PdAu3Sn6 (P21/c) was studied in DFT (r2SCAN), where its calculated energy gap equals 0.00 eV. The (100) surface of CaZn3Ge2 (C2/m) (7.2 Å slab) was studied in hybrid DFT (HSE06), where its calculated energy gap equals 0.00 eV. The (11-20) surface of Cr2SbTe6 (P-31m) (3.5 Å film) was studied in hybrid DFT (HSE06) (remark: not the ground state), where its calculated energy gap equals 0.00 eV. Within rVV10, a free-standing 2D crystal of Hf2VSnS8 (P2/m) (layer count 2) is found to have a calculated energy gap of 0.00 eV. Within DFT (PBEsol), a (110)-oriented film of ScAuAgGa (thickness ≈ 9 Å, Li substituted for the outermost Ag) is found to have a calculated energy gap of 0.00 eV. BiAs7Se12 (Pm) was studied in r2SCANh, where its calculated energy gap equals 1.18 eV. ordered PtTeSe1.5S2.5 (P1) was studied in B1WC, where its calculated energy gap equals 0.88 eV. The (100) surface of ordered K0.2Na0.8I (Immm) (6.9 Å slab) was studied in hybrid DFT (HSE06), where its calculated energy gap equals 3.84 eV. Within optB88-vdW, the (010) surface of Sr2CaIr (Pnma) (9.7 Å film) is found to have a calculated energy gap of 0.00 eV. A (100)-oriented film of YMn2GeSi (thickness ≈ 8 Å, Fe substituted for the outermost Mn) was studied in HSE03, where its calculated energy gap equals 0.00 eV. Within DFT (PBEsol), the (010) surface of Sr2ZnPBi (P21/m) (4.5 Å slab) is found to have a calculated energy gap of 1.07 eV. The (11-20) surface of Ba2TlPCl2 (P-6m2) (4.4 Å slab) was studied in PBE0@PBE, where its calculated energy gap equals 1.83 eV.